Computed values

[r2SCAN+rVV10] NiAs-type BiPt (11-20): surface energy = 0.92 J/m²
[r2SCAN] intermetallic MnNi2 in Cmmm, no. 65 (remark: the magnetic order is undecided): largest atomic moment = 3.55 μB, magnetisation = 1.65 T, size of the spin polarisation at Fermi level = 47 %, lead of parallel spins over the best other order = 3 meV per magnetic atom
[r2SCAN] Ga2GeSe in I-42d: volume = 23.8 Å³ per atom
[r2SCAN+rVV10] HgZr(AsO4)2 in C2/m: formation energy = -1.83 eV per atom
[r2SCAN] Y2Al3Si4 (yttrium aluminum silicide) in Cmce, no. 64, (001) slab: surface energy = 0.85 J/m²
[r2SCAN+rVV10] ordered MgTe0.5Se0.5 in I-42d, no. 122: density = 3.59 g/cm³, energy above competing phases = 22 meV/atom, cohesive energy = 3.44 eV/atom
[r2SCAN] Pt5Ge2 (platinum germanide) in C2/c, no. 15, (010) slab: work function = 5.18 eV
[r2SCAN+rVV10] Sc4SbTe3 in P63/mmc, no. 194: mean surface energy of the equilibrium shape = 0.91 J/m², share of the equilibrium shape on its main form of face = 42 %, flatness of the equilibrium shape = 1, elongation of the equilibrium shape = 1.19, sphericity of the equilibrium shape = 0.94, formation energy of a 5 nm particle = -1.144 eV per atom